LiNiO<sub>2</sub> [C2/m, No. 12] by r2SCAN+U (remark: the magnetic order is undecided) → largest atomic moment 0.94 μB, magnetisation 0.00 T, size of the spin polarisation at Fermi level 0.00 %, lead of parallel spins over the best other order -4 meV per magnetic atom
N<sub>5</sub>Y<sub>6</sub> [C2/m, No. 12] by r²SCAN → volume 16.2 Å³ per atom
Fe<sub>7</sub>Ga<sub>3</sub> [C2/m, No. 12] by r2SCAN+DMFT at 600 K with a fixed double counting → resistivity's change with a tenth of the assumed scattering rate 4 %, paramagnet's power factor at 600 K by DMFT 0.1 μW/(cm K²), electrons' thermal conductivity at 600 K by DMFT 11.0 W/(m K)
BaSeF [Cmce] by HSE → calculated band gap 2.01 eV
AsGeHgPSn [Pm, No. 6] by HSE → density 6.57 g/cm³, energy above competing phases 42 meV/atom
H<sub>7</sub>Mn<sub>4</sub> [P2<sub>1</sub>/m, No. 11] by r2SCAN+rVV10 → bulk modulus 71 GPa
Hf<sub>3</sub>N<sub>2</sub>Ti [Amm2, No. 38] by r²SCAN → formation energy -1.37 eV per atom
In<sub>4</sub>MgNi [I4/mcm, No. 140] by r2SCAN+rVV10 → redness a* less yellowness b* 1.2